Within r²SCAN, Rb4Al5In (space group Imm2) ((001) in-plane biaxial strain of +2%, no out-of-plane cell relaxation) is found to have a mean nearest-neighbor separation of 3.081 Å, a shortest center-to-vertex distance in the In coordination polyhedron of 2.729 Å and a maximum first-shell In–neighbour separation r_max of 2.911 Å.
Within GGA-PBEsol, Co3Ni (space group P63/mmc) (under 8 GPa pressure) is found to have a density of electronic states g(E) within roughly 0.2 eV on either side of the Fermi level of 0.661 states/eV per atom, a spin polarization P close to the Fermi level of -51.98 % and a maximum spin magnetic moment on a single atom of 1.593 μ_B.